First-principles data

hybrid DFT (HSE06) predicts that ordered In<sub>0.5</sub>Al<sub>0.5</sub>N(100) [Pmc2<sub>1</sub>, no. 26] (InN termination above AlN, from the bulk band edges) has an electron affinity (EA) of 2.95 eV.

DFT (r2SCAN) predicts that Na4 O5 U1(110) [I4/m, no. 87] (Na termination above O) has a vertical relaxation of surface sodium (negative towards the centre of the slab) of -0.14 Å.